{"formula": "trigonal Ba2AlGaSn2H2", "sg": "P3m1, #156", "case": "(1+1) SL", "xc": "TASK", "directionally averaged hole effective mass (harmonic mean) [m₀]": 0.128}